Compound	Symmetry	Theory	Result
Rb2In2As2O	#12	hybrid DFT (HSE06)	calculated Eg^dir 1.60 eV; calculated electronic band gap Eg with SOC included 1.51 eV
Na3PaV2Te6	#12	hybrid DFT (HSE06)	calculated Eg^dir 1.82 eV